{"formula": "clean RuAl(110) surface", "case": "Cl atom (bonded to Al and 2 Ru of the surface) of reacted MoCl5 (split into Cl4Mo (on Al and Ru) and Cl (on Al and Ru)), 1.00 nm⁻² coverage", "xc": "r²SCAN+rVV10", "remark": "other products may be lower", "Cl–Al bond length to the surface [Å]": 2.34, "shortest adsorbate–surface Cl–Ru distance [Å]": 2.48, "longest adsorbate–surface Cl–Ru bond [Å]": 2.50, "height above the topmost non-hydrogen atom of the adsorbate-free surface [Å]": 1.9}